MnTi2PbO6 (R3) by PET-OMat-S (machine-learned potential) => bulk modulus 115 GPa
Li2TaNbO6 (R-3), +1% uniaxial strain along [11-20], other dimensions held by HSE06@PBE => computed band gap 4.78 eV